First-principles data

ordered Sn0.5Ge0.5 (space group Pmna, No. 53) (-1% axial strain in the [010] direction) was studied in GFN1-xTB (tight binding), where its strain energy equals 0.542 meV/atom and its axial stress under uniaxial loading (tensile positive) equals -0.517 GPa.
Ga2YGe2 (space group I4/mmm, No. 139) was studied in r2SCAN, where its mass per unit volume equals 6.114 g cm⁻³, its ⟨dNN⟩ equals 2.658 angstrom, its lattice parameter a equals 4.780 angstrom, its lattice parameter c equals 8.883 angstrom and its average Y-site bond length (18 nearest neighbors) equals 3.405 angstrom.
BaCaOS (space group P63mc) was studied in PBEsol (remark: doubtful), where its hole effective mass mh* harmonically averaged over directions equals 2.483 mₑ.
Within PBEsol, PtPd3Fe4 (space group C222, No. 21) is found to have a V/N of 13.3 Å^3/atom.